Q: What does r2SCAN+rVV10 give for glassy silicon-carbon (11 at.% Si and 89 at.% C, mass density 3.020 g cm⁻³) (remark: a learned potential made the glass; this method failed its lab check; its conductivities tend to be low)?
A: The diffuson thermal conductivity (Allen-Feldman) at 300 K is 1.66 W m-1 K-1 and the α(300 K) is 0.791 mm²/s.